{"formula": "monoclinic Sc₆GaAs₂S₃", "sg": "C2/m, monoclinic", "xc": "r²SCAN", "unscreened Drude ħω_p [eV]": 3.29, "unscreened plasma energy (minimum over polarisation directions) [eV]": 3.15, "lowest plasmon energy ħω_pl [eV]": 18.03, "solar absorptivity of the opaque material [%]": 56, "fraction of daylight transmitted by a 10-nm-thick film [%]": 41, "width of the hyperbolic region [eV]": 0.00}
{"formula": "rhombohedral ordered ScTe₀.₅Se₀.₅", "sg": "R3̄m, rhombohedral", "xc": "r²SCAN", "unscreened Drude ħω_p [eV]": 2.99, "unscreened plasma energy (minimum over polarisation directions) [eV]": 1.76, "lowest plasmon energy ħω_pl [eV]": 17.47, "−ε_1/ε_2 at 633 nm": 0.43, "solar absorptivity of the opaque material [%]": 52, "fraction of daylight transmitted by a 10-nm-thick film [%]": 60}